{"formula": "cubic MoC", "sg": "Fm-3m", "case": "at 10 GPa", "xc": "PBE", "D_calc [g cm⁻³]": 8.844, "⟨dNN⟩ [angstrom]": 2.164, "shortest interatomic distance involving Mo [angstrom]": 2.164, "expt.": "MoC (fcc, Fm-3m) at ambient pressure: density 9.15 g/cm³"}